Simulation summary

Q: What does HSE06 hybrid DFT give for tetragonal CuMgInF₆ [P4₂nm]?
A: The calculated smallest direct band-gap energy E_g,dir is 1.74 eV, the calculated E_g^SOC is 1.60 eV and the calculated spin-orbit-corrected direct band-gap energy is 1.70 eV.

Q: What does r2SCAN meta-GGA give for hexagonal Mg₂CuAl₃ [P6₃/mmc]?
A: The CIELAB lightness L* is 90, the a* (CIELAB colour) is 0.00, the CIELAB b* is -1 and the CIELAB chroma C* is 1.

Q: What does r2SCAN meta-GGA give for tetragonal Fe₅IrPt₂ [I4/mmm]?
A: The normalized volume derivative of the magnetic moment, (V/M)(dM/dV) is 0.41 and the inverse volume compressibility is 206 GPa.

Q: What does r2SCAN+U give for trigonal Li₃MoCl₆ [P3̄1c]?
A: The effective mass of electrons in the (001) plane is 9.4 m0 and the m_e*[001] is 3.2 m0.

Task: estimate the r2SCAN+rVV10 result for triclinic C₁₂H₁₆N₆O₁₀ [P1̄].
Answer: Pugh's ductility index (B/G) 2.05, longitudinal sound velocity 5.33 km/s, transverse sound velocity 2.90 km/s, average sound velocity 3.23 km/s, θ_Debye 475 K and minimal lattice thermal conductivity (k_min) 1.5 W/mK

Q: What does r2SCAN meta-GGA give for orthorhombic Cu₅Ag [Pmmm]?
A: The absorption cross section per unit volume of a small sphere in water from 400 to 700 nm is 29 μm²/μm³ and the absorption cross section per unit volume of a small sphere in water from 700 to 1350 nm is 1.0 μm²/μm³.

Task: estimate the r2SCAN+rVV10 result for rhombohedral BiGaTe₂ [R3̄m].
Answer: shortest Ga–Te distance 3.07 Å and shortest Bi–Te distance 3.16 Å

Task: estimate the r2SCAN meta-GGA result for monoclinic Li₂Ti₆O₁₃ [C2/m].
Answer: Ti 3d electron count per atom (filled states) 1.9, DOS-weighted average of E − E_VBM over occupied Ti 3d states -2.88 eV, O 2p electron count per atom (filled states) 4.9 and DOS-weighted average of E − E_VBM over occupied O 2p states -2.06 eV